Calculated properties

AlN(0001) fully covered by NH2 and NH3 in a 3:1 ratio, one per top Al site, tricarbonyl(2,3-dimethylbutadiene)ruthenium adsorbed, slab cell with a surface area of 1.00 nm²
functional: r2SCAN+rVV10
remark: the polar slab has an unscreened field
Δμz of the cell on adsorption, with z along the outward normal and positive meaning positive end outward: -0.03 e Å
shift in the adsorption energy due to zero-point vibrations: 0.02 eV
adsorption entropy ΔS_ads at 250 °C and 1 bar, harmonic approximation: -192 J/(mol K)

SiOCH, modeled as methylated amorphous SiO2 with 2.8 Si-CH3 and 1.4 OH per nm², trimethoxy(phenyl)silane adsorbed, slab cell with a surface area of 1.45 nm²
functional: r2SCAN+rVV10
remark: one patch of a glass that a learned potential made; the slab may have a lower form
Δμz of the cell on adsorption, with z along the outward normal and positive meaning positive end outward: -0.14 e Å
shift in the adsorption energy due to zero-point vibrations: 0.06 eV
adsorption entropy ΔS_ads at 250 °C and 1 bar, harmonic approximation: -223 J/(mol K)

bare Pt(111), pyridine adsorbed, 1.07 nm² cell
functional: r2SCAN+rVV10
remark: its electronic state is in doubt
Δμz of the cell on adsorption, with z along the outward normal and positive meaning positive end outward: 0.66 e Å
work-function shift on adsorption: -1.12 eV
shift in the adsorption energy due to zero-point vibrations: 0.00 eV
adsorption entropy ΔS_ads at 250 °C and 1 bar, harmonic approximation: -209 J/(mol K)

H-terminated Si(100)-(2×1), one H per surface dimer atom, (cyclopentadienyl)tris(dimethylamido)hafnium adsorbed, slab cell with a surface area of 1.18 nm²
functional: r2SCAN+rVV10
Δμz of the cell on adsorption, with z along the outward normal and positive meaning positive end outward: 0.16 e Å
shift in the adsorption energy due to zero-point vibrations: 0.02 eV
adsorption entropy ΔS_ads at 250 °C and 1 bar, harmonic approximation: -213 J/(mol K)